Al4SeS3Cl4 (space group P3m1)
functional: HSE06+D3
mean atomic volume: 24.6 Å3/atom

scheelite-type YVO4 (space group I41/a), Er substituting for V, 1 in 4
functional: DFT (PBEsol)
total spin moment per cell: 5 μ_B
largest on-site spin moment: 3.099 μ_B

tetragonal Pd<sub>7</sub>YSi<sub>2</sub> (space group I4/mmm)
functional: SevenNet-l3i5 (machine-learned potential)
polycrystalline shear modulus in the Voigt-Reuss-Hill approximation: 48.34 GPa
Young's modulus (Voigt–Reuss–Hill average): 131.1 GPa
elastic stiffness constant C<sub>11</sub>: 208.8 GPa
elastic stiffness constant C<sub>12</sub>: 136.8 GPa
elastic stiffness constant C<sub>13</sub>: 113.8 GPa
elastic stiffness constant C<sub>33</sub>: 222.3 GPa

monoclinic TiSe<sub>3</sub> (space group P2<sub>1</sub>/m)
functional: r2SCAN+D3(BJ)
mean atomic volume: 21.5 Å3/atom

tetragonal AlMoV<sub>4</sub> (space group P4/mmm), C<sub>i</sub><sup>×</sup>, supercell size: 24 atoms
functional: DFT (PBEsol)
remark: doubtful: the average over energy may be far from the value at the Fermi level itself, and can even change the other way
mean density of states in a window of roughly ±0.4 eV centred on E<sub>F</sub>: 0.895 states/eV per atom

tetragonal Mo<sub>4</sub>W<sub>3</sub> (space group I4/mmm), Vac<sub>W</sub><sup>×</sup> (next to 8 Mo), supercell size: 35 atoms
functional: SCAN+rVV10
mean density of states in a window of roughly ±0.4 eV centred on E<sub>F</sub>: 0.530 states/eV per atom

tetragonal TiBaO<sub>3</sub>, Vac<sub>O</sub><sup>×</sup> (next to 2 Ti), 30-atom simulation cell, with respect to the elemental phases
functional: MACE-MPA-0 (machine-learned potential)
remark: doubtful: the cell, or its vacuum, may be too small for this result
formation energy E<sub>f</sub>: 5.12 eV

Sc2HfZr4Ti (space group P4/mmm), neutral Zr vacancy, 32-atom cell, from the pure elements
functional: DFT (PBEsol)
formation energy E<sub>f</sub>: 1.96 eV

monoclinic Pt<sub>3</sub>SnS<sub>8</sub> (space group P2/m), nanosheet, layer count 3
functional: HSE12s
ionization potential (IP): 6.69 eV

RaO, thin film exposing the (11-20) face, thickness ≈ 12 Å
functional: r2SCAN meta-GGA
ionization potential (IP): 2.02 eV

rutile-type IrO<sub>2</sub>, Lu<sub>Ir</sub>, 1 of 8 replaced
functional: r2SCAN meta-GGA
mean density of states in a window of roughly ±0.4 eV centred on E<sub>F</sub>: 0.500 states/eV per atom

monoclinic Ag<sub>2</sub>Ca<sub>4</sub>Sr (space group P2<sub>1</sub>/m)
functional: r2SCAN meta-GGA
a-axis lattice constant: 8.418 Å
lattice constant b: 6.901 Å
length of lattice vector c: 8.970 Å
ρ<sub>calc</sub>: 3.190 g cm⁻³
mean nearest-neighbor separation: 3.148 Å
conventional unit cell angle β: 112.1 °